Simulation summary

Crystal  Space group  Theory  Result
Rh2Ir  Immm  DFT-r2SCAN  r.m.s. velocity on the Fermi surface 5.94 10⁵ m/s; a-axis plasma energy ħω_p 8.90 eV; ħω_p,b 8.31 eV; plasma frequency ωp along c 7.98 eV
GaAl4  R-3m  DFT-r2SCAN  r.m.s. velocity on the Fermi surface 13.47 10⁵ m/s; a-axis plasma energy ħω_p 10.70 eV; ħω_p,b 10.70 eV; plasma frequency ωp along c 10.47 eV
antifluorite Be2Si  -  DFT-r2SCAN  r.m.s. velocity on the Fermi surface 6.24 10⁵ m/s; a-axis plasma energy ħω_p 3.18 eV; ħω_p,b 3.18 eV; plasma frequency ωp along c 3.18 eV
PaRuGe  Pnma  DFT-r2SCAN  r.m.s. velocity on the Fermi surface 1.97 10⁵ m/s